{"compound": "2H-tungsten diselenide", "space_group": "P63/mmc, #194", "method": "PBEsol", "mean electron effective mass [electron masses]": 0.49}
{"compound": "TlIF6", "space_group": "R-3m", "method": "WC", "mean electron effective mass [electron masses]": 1.54}
{"compound": "delafossite LaCuO2", "space_group": "R-3m", "system": "-3% biaxial strain in the (11-20) plane", "method": "HSE06", "mean electron effective mass [electron masses]": 0.62}
{"compound": "15R-zinc sulfide", "system": "applied [1-100]–[11-20] shear of +1.5%", "method": "r2SCAN", "mean electron effective mass [electron masses]": 0.20, "expt.": "unstrained ZnS (phase not stated): electron mass = 0.28 m_e (at Γ)"}
{"compound": "monoclinic Ga2In3N5", "space_group": "C2/m, #12", "method": "r2SCAN", "mean electron effective mass [electron masses]": 0.23}
{"compound": "tetragonal CHN", "space_group": "I4mm, #107", "system": "external pressure of 4 GPa", "method": "HSE06+D3", "mean electron effective mass [electron masses]": 1.21}
{"compound": "hexagonal krypton", "space_group": "P63/mmc, #194", "method": "LDA", "mean electron effective mass [electron masses]": 0.40, "expt.": "Kr (solid, Fm-3m): electron mass = 0.5 m_e (from Wannier series of methyl iodide impurity, impurity absorption spectra)"}
{"compound": "cubic Pb2HfZrO6", "space_group": "Fm-3m, #225", "method": "HISS", "mean electron effective mass [electron masses]": 0.29}
{"compound": "ZnAs2Te", "space_group": "R3m", "method": "v2-sregTM", "remark": "doubtful", "mean electron effective mass [electron masses]": 0.35}
{"compound": "trigonal GaBN2", "space_group": "P3m1, #156", "system": "biaxially strained by +2% in the (0001) plane", "method": "LDA", "mean electron effective mass [electron masses]": 0.39}
{"compound": "orthorhombic CIN", "space_group": "Pmmn, #59", "method": "rev-vdW-DF2", "mean electron effective mass [electron masses]": 1.37}
{"compound": "cubic YGaH6", "space_group": "Fm-3m, #225", "method": "r2SCAN", "mean electron effective mass [electron masses]": 0.32}